Compound, System, Method, Remark, "F 1s binding energy (referenced to the vacuum level of the adsorbate-free surface, calibrated to one measured line) [eV]"
monoclinic HfO2 with a fluorinated (001) face carrying bridging fluorine at an areal density of 7.6 nm⁻², "F atom (in C5HF6O2; bonded to C; F-C 1.32 Å; one of 2 alike) of reacted hexafluoroacetylacetone (enol) (split into C5HF6O2 (on Hf) and H (on O)), coverage 0.95 per nm²", HSE06 ΔSCF on r²SCAN+rVV10 geometries, "its lab check passed, but had no case like this; one of several forms of this termination; the surface is metastable, as it has a lower form; other products may be lower", 694.25